First-principles data

## Ag3Sn [Pm-3m]
MACE-MPA-0 (machine-learned potential) results
lowest optical phonon at the zone centre (negative if imaginary): 71.39 cm⁻¹

## tetragonal Li$_3$PS$_4$ [I$\bar{4}$2m]
PET-OMAD-S (machine-learned potential) results
lowest optical phonon at the zone centre (negative if imaginary): 96.95 cm⁻¹

## trigonal SrAl$_2$Si$_2$ [P$\bar{3}$m1], +1% uniaxial strain parallel to [0001]
CHGNet 0.3.0 (machine-learned potential) results
lowest optical phonon at the zone centre (negative if imaginary): 61.64 cm⁻¹

## BiSbS3, sheet, on the lattice of BiSbSe3
DFT (PBEsol) results
lowest optical phonon at the zone centre (negative if imaginary): 43.87 cm⁻¹

## hexagonal HfVN$_2$ [P$\bar{6}$m2]
PET-OMAD-S (machine-learned potential) results
lowest optical phonon at the zone centre (negative if imaginary): 168.7 cm⁻¹

## h-TiAl$_2$, -3.6% (001) biaxial strain, out-of-plane dimension fixed
DFT (PBE) results
lowest optical phonon at the zone centre (negative if imaginary): 246.1 cm⁻¹

## rhombohedral TlBiSe$_2$ [R$\bar{3}$m]
SevenNet-l3i5 (machine-learned potential) results
lowest optical phonon at the zone centre (negative if imaginary): 38.09 cm⁻¹

## cubic Ti$_3$Mo [Fm$\bar{3}$m]
MACE-MPA-0 (machine-learned potential) results
lowest optical phonon at the zone centre (negative if imaginary): 131.2 cm⁻¹

## cubic Mn$_3$O$_4$
SevenNet-0 (machine-learned potential) results
lowest optical phonon at the zone centre (negative if imaginary): -271.3 cm⁻¹

## rhombohedral Ru$_2$NiCo [R$\bar{3}$m]
PET-OMat-S (machine-learned potential) results
lowest optical phonon at the zone centre (negative if imaginary): 95.88 cm⁻¹

## TiSSe, sheet, on the lattice of ZrSSe
DFT (PBEsol) results
lowest optical phonon at the zone centre (negative if imaginary): 58.50 cm⁻¹

## InSbSTe$_2$, free-standing 2D crystal
DFT (PBE) results
lowest optical phonon at the zone centre (negative if imaginary): 23.50 cm⁻¹

## trigonal ZrS$_2$ [P$\bar{3}$m1]
PBE+D3(BJ) results
lowest optical phonon at the zone centre (negative if imaginary): 157.4 cm⁻¹

## w-BN
DFT-LDA results
lowest optical phonon at the zone centre (negative if imaginary): 474.8 cm⁻¹

## TiO2 [Pnma]
PET-OMat-S (machine-learned potential) results
lowest optical phonon at the zone centre (negative if imaginary): 23.50 cm⁻¹

## wurtzite CuH
DFT (PBEsol) results
lowest optical phonon at the zone centre (negative if imaginary): 92.42 cm⁻¹

## fluorite-type PtIn$_2$, 4 GPa
SevenNet-0 (machine-learned potential) results
lowest optical phonon at the zone centre (negative if imaginary): 116.3 cm⁻¹

## tetragonal Y$_2$PdInSn$_4$ [P4/mmm]
PET-OMat-S (machine-learned potential) results
lowest optical phonon at the zone centre (negative if imaginary): 46.39 cm⁻¹

## orthorhombic SrPbZr$_2$O$_6$ [Pmm2]
SevenNet-l3i5 (machine-learned potential) results
lowest optical phonon at the zone centre (negative if imaginary): 58.30 cm⁻¹

## monoclinic Co$_2$PtNi [C2/m]
EAM (force field) results
lowest optical phonon at the zone centre (negative if imaginary): 105.1 cm⁻¹

## CdCu2O3 [P3m1]
MACE-MPA-0 (machine-learned potential) results
lowest optical phonon at the zone centre (negative if imaginary): 16.70 cm⁻¹

## trigonal Be$_2$BiBr [P3m1]
r2SCAN+D4 results
lowest optical phonon at the zone centre (negative if imaginary): -153.5 cm⁻¹

## hcp In
DFT (PBEsol) results
lowest optical phonon at the zone centre (negative if imaginary): 41.59 cm⁻¹

## trigonal ordered ZnSe$_{0.5}$Te$_{0.5}$ [P3m1]
PET-OMat-S (machine-learned potential) results
lowest optical phonon at the zone centre (negative if imaginary): 43.78 cm⁻¹